Computed values

compound & space group & functional & intrinsic a-axis conductivity per unit relaxation time (σa/τ) at T = 900 K [×10¹⁸ per Ω m s] & c-axis electrical conductivity per relaxation time σ/τ of the undoped material at 900 K [×10¹⁸ per Ω m s] \\
\hline
AuInTe2 & I-42m & r²SCAN with spin–orbit coupling & 0.0027 & 0.0021 \\